Calculated properties

Ta5CN4 (P-6m2), W substituting for Ta (site 3 of 3), 20% W by LDA (VWN) => average DOS within approximately ±0.4 eV of the Fermi level 0.234 states/eV per atom
ordered Zn0.25Cd0.25Hg0.5Te (No. 111) by DFT (r2SCAN) => heat of formation -0.37 eV/atom
Pt2Au, (0001)-oriented film, thickness ≈ 14 Å, indexed as {111} in the underlying cubic cell, Ni substituted for the outermost Pt by hybrid DFT (HSE06) => average DOS within approximately ±0.2 eV of the Fermi level 0.396 states/eV per atom, spin polarisation in the vicinity of the Fermi level -7.43 %, maximum atom-resolved spin moment 1.011 Bohr magnetons
TiMnSb (No. 62) by PBEsol+DMFT => long-time d-shell moment in the paramagnet (maximum over sites) 2.816 Bohr magnetons, maximum short-time (τ = 0) d-shell moment 3.159 Bohr magnetons
Zr2N2O (No. 139), neutral vacant N site (Va_{N}), pure-element reservoirs, 25-atom supercell by r²SCAN+D3(BJ) => defect formation energy 4.24 eV
Y8O5N (No. 21) by optB88-vdW (remark: doubtful: it includes the strain energy of another functional's geometry) => mixing energy relative to Y4N3 and Y4O3 in the I4/mmm structure -14.90 meV/atom
(110)-oriented Zr2TiNi surface (No. 99), 6.5 Å thick film by MACE-MPA-0 (machine-learned potential) => γ_surf 1.47 J/m^2
ZnCd5SnO8 (No. 71) by HSEsol (remark: doubtful: it includes the strain energy of another functional's geometry) => mixing energy relative to Cd6SnO8 and Zn6SnO8 in the Fm-3m structure 22.86 meV/atom
BeZn3O4 (No. 31) by PBE0+SOC => computed widest DOS gap near the Fermi level E_F 4.206 eV, computed E_gap (HOMO-LUMO) 4.206 eV
Sc4TaP4N (No. 71) by DFT (r2SCAN) => mean atomic volume 16.6 Å^3/atom
(311)-oriented cuprite Cu2O surface, 3.8 Å thick film by HISS => E_vac − E_CBM 3.92 eV [experimental value: Cu2O (Pn-3m): electron affinity = 3.1 eV (approximate value)]
ordered Ba0.25Ca0.75MgPH (No. 107) by AM05 (remark: doubtful: it includes the strain energy of another functional's geometry) => heat of formation -0.77 eV/atom
SrLaY2Co (No. 123) by DFT (r2SCAN) => average DOS within approximately ±0.4 eV of the Fermi level 1.085 states/eV per atom
(010)-oriented ordered Hg0.4Zn0.6S0.8Se0.2 surface (No. 8), 3.9 Å thick film by HISS => computed VBM–CBM gap 3.33 eV
Ta4NbMo3 (No. 47), neutral vacant Ta site (Va_{Ta}) (next to 6 Mo, 2 Nb and 6 Ta), pure-element reservoirs, 32-atom supercell by rMS-RPBEl (remark: doubtful: it includes the strain energy of another functional's geometry) => defect formation energy 4.26 eV
IrBiP (P21/c) by mBEEF => computed minimum direct band gap 0.367 eV